Simulation summary

formula	space group	method	result
KCuMnS2	I-4m2	DFT (PBEsol)	elastic stiffness constant C44 12.41 GPa; largest on-site spin moment 4.037 μ_B; Hill-averaged Poisson ratio 0.286; speed of sound (longitudinal, polycrystalline) 4.202 km/s; transverse wave speed cT in a polycrystalline solid 2.300 km/s; θD^el 282.4 K
NbTi3C2Si2	Pmm2	DFT (PBE)	calculated energy band gap 0.00 eV